Task: estimate the r2SCAN result for CaMg3Si4O12 (C2).
Answer: elastic stiffness constant C11 202 GPa, elastic stiffness constant C12 67.1 GPa, elastic stiffness constant C13 52.5 GPa, elastic stiffness constant C22 161 GPa, elastic stiffness constant C23 63.8 GPa and elastic stiffness constant C33 289 GPa

Q: What does HSE06 + spin-orbit coupling give for positive charge carriers (holes) in CsAsF6 (R-3) (remark: The holes are so heavy that they may hop rather than move in bands, which the calculation assumes)?
A: The Seebeck coefficient (1e+18 cm⁻³ doping, 300 K) is 889 μV/K, the Seebeck coefficient (1e+19 cm⁻³ doping, 300 K) is 690 μV/K, the Seebeck coefficient (1e+20 cm⁻³ doping, 300 K) is 492 μV/K and the Seebeck coefficient (1e+21 cm⁻³ doping, 300 K) is 293 μV/K.

Task: estimate the r2SCAN + spin-orbit coupling result for positive charge carriers (holes) in CaAl2Si2-type BaCd2As2 (remark: The undoped crystal's own electrons and holes change the coefficient by 10 μV/K or more up to 10¹⁹ per cm³ at 900 K, and the second set's often at heavier doping and lower temperature too. Those values hang on the gap, and on giving electrons and holes the same relaxation time. r2SCAN usually makes a gap too narrow. HSE06 gives these bands a gap of 0.88 eV).
Answer: maximum power factor per unit relaxation time (PF/τ) for Seebeck magnitudes ≥ 100 μV/K at 300 K 5.1 ×10¹⁰ W/(m K² s) and maximum power factor per unit relaxation time (PF/τ) for Seebeck magnitudes ≥ 100 μV/K at 600 K 22 ×10¹⁰ W/(m K² s)

Q: What does r2SCAN + spin-orbit coupling give for barium strontium tin oxide (Ba2SrSnO) (Imma) (remark: The undoped crystal's own electrons and holes change the coefficient by 10 μV/K or more up to 10¹⁹ per cm³ at 300 K, up to 10²⁰ at 600 K and up to 10²⁰ at 900 K, and the second set's often at heavier doping and lower temperature too. Those values, of which some even have their sign reversed, hang on the overlap, and on giving electrons and holes the same relaxation time. r2SCAN can close a real gap. HSE06 gives these bands no gap)?
A: The intrinsic carrier concentration at 300 K is 5.8e+18 cm^-3, the intrinsic carrier concentration at 600 K is 2e+19 cm^-3 and the intrinsic carrier concentration at 900 K is 4.5e+19 cm^-3.